Simulation summary

| compound | space group | method | long-wavelength refractive index | ion-clamped dielectric constant | n at 589 nm | long-wavelength Δn | birefringence value (Δn) at λ = 589 nm | direct absorption edge (α = 1 μm⁻¹) [eV] |
|---|---|---|---|---|---|---|---|---|
| Rb2TmYTe4 | P2/m | r2SCAN+rVV10 shifted to the HSE06 gap | 2.46 | 6.05 | 2.73 | 0.141 | 0.252 | 2.94 |
| K2AgU2Se6 | C2/m | r2SCAN+rVV10 shifted to the HSE06 gap | 3.21 | 10.3 | 2.66 | 1.771 | 0.234 | 0.48 |
| Cs10Te4Se | I4/m | r2SCAN+rVV10 shifted to the HSE06 gap | 1.90 | 3.62 | 2.02 | 0.000 | 0.000 | 3.14 |
| TlLaI | P-3m1 | r2SCAN shifted to the HSE06 gap + SOC | 3.56 | 12.6 | 3.57 | 0.471 | 0.328 | 0.96 |